formula, symmetry, functional, net magnetic moment μ [μB/atom]
Co2Ni3Ru, P4/mmm, DFT (PBEsol), 0.87